r2SCAN + Landauer transport run on bcc Mo bicrystal containing interstitial H at an asymmetric Σ75 boundary, (3 -4 0)∥(2 -11 10), misoriented by 52.2°, ML-potential energy ranking 190 of 210 (1 = lowest energy), solute loading 0.67 atoms per nm² (remark: this method missed its lab check on pure metals' clean boundaries) finished: ΔγGB (specific resistance change from the clean GB) = 0.003 fΩ m², RA product = 0.948 fΩ m², mean electron reflectance with the (3 -4 0) grain as the incident side = 53.1 %, mean electron reflectance with the (2 -11 10) grain as the incident side = 52.4 %, Landauer conductance per unit cross-sectional area = 0.5565 ×10¹⁵ S/m²
ωB97X-D3(BJ) run on the gas-phase ligand exchange WO(C2H5)F3 + Zn(C2H5)2 → WO(C2H5)2F2 + Zn(C2H5)F finished: length of the new tungsten–carbon bond in the first reaction product = 2.13 Å, MBO of the newly formed W–C bond in product 1 = 0.94, q_W (Hirshfeld, product 1) = 0.82 e, d(Zn–F) of the new bond in the second product = 1.76 Å, BO_Mayer(Zn–F) of the new bond in product 2 = 0.79, net charge on Zn in the second product from Hirshfeld population analysis = 0.56 e
RPBE run on Mn replacing Si at the coincidence interface between tetragonal MoSi2 (110) and β-phase Si3N4 (0001), Γ = 1/0.53 atoms/nm², 3:1 interface supercell, twisted by 29.9°, Si3N4 lattice strained 3.1% and 2.8% (remark: not checked against measurements; an idealized interface, with no sites tried inside the Si3N4) finished: segregation energy at the most stable site, relative to a substitutional site in bulk MoSi2 (negative = favorable segregation) = -1.19 eV
LAK on r2SCAN geometries run on non-crystalline In-Zn oxide of metal composition In:Zn = 1:2, Zn atom (bonded to 5 O; to 4 O without the defect; 3.86 Å from the defect) at an O vacancy (charge 0; the missing O was bonded to 2 In and 2 Zn; nearest metals Zn at 1.5 Å, Zn at 1.6 Å, In at 2.3 Å, In at 2.6 Å and Zn at 2.9 Å) (remark: such values missed their lab check; a learned potential made the glass) finished: ⁶⁷Zn C_Q = -12.6 MHz
HSE06 ΔSCF run on amorphous In3GaZn2O8 capped with amorphous HfO2, Ga atom (bonded to 4 O at 1.85 to 1.87 Å; 3.8 Å from the defect's centre; 3.6 Å into the amorphous In3GaZn2O8 from the interface) at an O vacancy with added 2 H (charge +2; 1.3 Å into the amorphous In3GaZn2O8 from the interface) in a stack (remark: atoms' shifts narrowly missed their lab check; one small model of the interface) finished: Ga 2p core-level shift with respect to the mean binding energy in the interior of a-In3GaZn2O8 without the defect = 0.87 eV
G0W0@ωB97X-D3(BJ)//ωB97X-D3(BJ) run on gaseous GaH3(NMe3), name: trihydrido(trimethylamine)gallium finished: ionization energy of occupied level 1, counted from the highest, degenerate levels grouped = 10.0 eV
RPBE//r2SCAN+rVV10 run on fluorinated rutile SnO2(110) (9.3 F/nm²), reaction Sn(dmae)2* + F* + Hdmae(g) → Sn(dmae)3* + HF(g) (dmae = 2-dimethylaminoethoxide) at a top Sn atom (originally bonded to 5 O and 1 F), 1.29 nm² surface cell (remark: not checked against measurements; a ligand is more a radical than an anion; a state may be metastable; crowded by its periodic images; its electronic state is in doubt; sensitive to the slab's thickness) finished: reaction energy ΔE for taking up the ligand = 0.45 eV
r2SCAN+rVV10 run on ClF3 adsorbed on hydroxylated monoclinic HfO2(001), with 7.6 bridging OH per nm², coverage 0.95 per nm², intact (remark: partly dissociated, with a bond stretched by over 18%; at best metastable, as a reacted form is lower in r2SCAN+rVV10) finished: shortest adsorbate–surface F–Hf distance = 2.13 Å, shortest adsorbate–surface Cl–O distance = 1.99 Å, maximum change in Cl–F bond length upon adsorption = 0.414 Å
r2SCAN+rVV10 run on Y_B in free-standing monolayer h-BN (remark: depends on the cell's size; a lower bound, as the guest's own compounds aren't counted; not checked against measurements) finished: E^f[D^0] at the B-rich limit, with hcp Y as the Y reservoir = 2.77 eV, E^f[D^0] at the N-rich limit, with hcp Y as the Y reservoir = 0.08 eV
DFT-r2SCAN run on substitutional Si on the Ta site in amorphous Ta40W35Si25, mean of the per-site values (remark: not checked against measurements; a learned potential made the glass; some hops differ from the host atom's; only 2 sites gave a value; sites were chosen for an easy hop of the host's atom) finished: binding energy to a neighboring Ta vacancy (positive = attractive) = -0.05 eV, vacancy-assisted diffusion activation energy measured from the Ta self-diffusion value (difference of migration barriers, less the binding to the vacancy) = -0.70 eV
rev-vdW-DF2 run on BiBr3 in the solid state, 2-formula-unit primitive cell of the layered C2/m crystal finished: density = 5.225 g cm⁻³, length of the unique-axis lattice vector = 12.389 Å, lowest zone-center optical phonon frequency = 32 1/cm
DFT-r2SCAN run on amorphous In-Ga oxide (In:Ga = 1:1), Ga atom (bonded to 5 O; to 4 O without the defect; 3.98 Å from the defect) at an O vacancy (charge +2; the missing O was bonded to 1 In and 2 Ga; nearest metals In at 2.2 Å, Ga at 2.4 Å, Ga at 2.8 Å, In at 2.9 Å and In at 3.4 Å) (remark: not checked against measurements; a learned potential made the glass; includes a lasting rearrangement of the glass; without the cell's charged background, about 0.2 eV higher per unit of positive charge; with the core hole its sign may differ) finished: Ga 1s XPS binding energy shift (initial-state approximation) referenced to the mean of all Ga sites in the defect-free film = 0.21 eV, initial-state Ga 1s core-level binding energy shift relative to the same atom in the defect-free structure = 0.08 eV
DFT-r2SCAN run on non-crystalline Ga-Zn oxide of metal composition Ga:Zn = 1:1, O atom (bonded to 1 Ga and 3 Zn; 2.65 Å from the defect) at an O vacancy (charge +2; the missing O was bonded to 1 Ga and 3 Zn; nearest metals Ga at 2.2 Å, Zn at 2.7 Å, Zn at 2.8 Å, Zn at 2.8 Å and Zn at 3.1 Å) (remark: not checked against measurements; a learned potential made the glass; includes a lasting rearrangement of the glass; without the cell's charged background, about 0.2 eV higher per unit of positive charge; with the core hole its sign may differ) finished: O 1s XPS binding energy shift (initial-state approximation) referenced to the mean of all O sites in the defect-free film = 0.10 eV, initial-state O 1s core-level binding energy shift relative to the same atom in the defect-free structure = 0.15 eV
r2SCAN+rVV10 run on α-cristobalite SiO2(101) surface with 4.9 single silanol groups per nm², band of the O-H stretch of weakly hydrogen-bonded OH bonded to Si (the lower in wavenumber of 2 such; one mode per cell) at the reacting site before the step Hf-O-H* + TiCl4 → Hf-O-TiCl3* + HCl (earlier: HfCl4 binds at O-H and loses Cl as HCl, then H2O replaces the grafted group's Cl with OH, releasing HCl (three times)), cell area 1.6 nm² (remark: such values missed their lab check in r2SCAN+rVV10) finished: harmonic normal-mode frequency = 3683 1/cm, harmonic freq. (deuterated, H → D) = 2683 1/cm
LAK on r2SCAN geometries run on SiGe (F-43m) with a substitutional beryllium concentration of 1.5×10²¹ cm⁻³ (6.25% of the germanium sublattice), ordered alloy supercell, periodic charge-neutral doping, pristine r2SCAN lattice constants, SOC not included (remark: the same calculation in HSE06 missed its lab check) finished: calculated Δ(EC − EV) on doping for the host-like band edges = -0.131 eV
DFT-PBEsol run on 2H-WSe2, O_Se–N_Se pair, 2H polytype, at the measured lattice, charge -1, C3v symmetry, local vibrational mode: the 2nd highest of 5, 2-fold degenerate finished: mode frequency (harmonic) = 550 1/cm
rev-vdW-DF2//r2SCAN+rVV10 run on hydroxylated (010) surface of β-Ga2O3 with terminal and bridging OH densities of 5.8 and 5.8 nm⁻², respectively, reaction O-H* + Ga(acac)3 → O-Ga(acac)2* + Hacac (first ligand exchange), 1.37 nm² surface cell (remark: r2SCAN+rVV10 missed its lab check on barriers; the path ends above the lowest product, and the step's own rise may be far lower) finished: overall activation energy, largest rise from any state to a later one, with desorption included = 1.19 eV
r2SCAN + one-dimensional multiphonon theory with HSE06 coupling run on zinc-blende CdTe in F-43m, Sb_Cd center, total spin moment of 0 μB in the +1 charge state and 1 μB in the 0 charge state (remark: one vibration describes it poorly; other routes probably dominate; such values missed their lab check badly, and real capture can be far faster) finished: electron capture cross section by direct multiphonon emission at 300 K for the defect in charge state +1 = 7.7e-17 cm²
DFT-PBEsol run on OH-terminated 4H-SiC(0001) (one OH per surface Si atom), band of the Si-O stretch of OH bonded to Si (3 modes per cell) at the reacting site before the step O-H* + SiMe3(NMe2) → O-SiMe3* + HNMe2, cell area 1.0 nm² (remark: not checked against measurements; an idealized termination; rough, from few k-points) finished: integrated IR absorption intensity per cell, summed over both in-plane polarisations = 49 km/mol
PBE0-D3(BJ)/SMD//B3LYP-D4 run on breaking of the Si-O bond in a cluster model of SiO2, SiF3-OSiH3, on reaction with HF in the aqueous phase, with 4 extra explicit water molecules and 1 M etchant, via an associative route (remark: this method missed its lab check; the change with temperature is unreliable) finished: log10 k (Eyring, per bond, k in s⁻¹, 80 °C, 1 M etchant) = 7.3
DFT-PBEsol run on rock salt ZnO with S on 8.33% of the anion sites, variable-cell relaxation to zero stress, Zn48O44S4 supercell (remark: the same calculation in r2SCAN+rVV10 missed its lab check) finished: energy relative to the wurtzite phase = 283.5 meV per formula unit
r2SCAN-D4/SMD//B3LYP-D4 run on OH⁻-induced splitting of TaO(OH)2-OTaO(OH)2 (Ta2O5 model cluster) at its Ta–O bond under aqueous conditions, with 3 extra water molecules treated explicitly, 1 mol L⁻¹ etchant, via hydrolysis (remark: this method missed its lab check; the metal has fewer neighbors than in many solids, so may react far more easily than its film; the metal may hold too few waters; ωB97M-V's barriers on metals are below measured ones; forms with a further bridge, which can be much lower, were left out) finished: ΔG‡(25 °C, largest rise from reactants or any earlier minimum) = 49.9 kJ mol⁻¹, log10 k (Eyring, per bond, k in s⁻¹, 25 °C, 1 M etchant) = 4.1
ωB97X-D3(BJ) run on exit-channel complex of the gas-phase Ta(CH3)2F3 + Al(CH3)3 → Ta(CH3)3F2 + Al(CH3)2F ligand exchange, calculated as a singlet finished: d(Al–F) for the bond formed by the reaction = 1.77 Å, Al-F Mayer bond order (bond formed by the reaction) = 0.68
ωB97M-V/SMD//B3LYP-D4 run on the aqueous cleavage of the Si-N bond of Si(OH)3-NH2 (a cluster model of silicon nitride) by HF, 4 further explicit waters, etchant at 1 mol/L, associative path (remark: this method missed its lab check; the change with temperature is unreliable; ωB97M-V's Si-N barriers are far below those from measured etch rates) finished: ΔG‡(80 °C, largest rise from reactants or any earlier minimum) = 20.6 kJ mol⁻¹, log10 k (Eyring, per bond, k in s⁻¹, 80 °C, 1 M etchant) = 9.8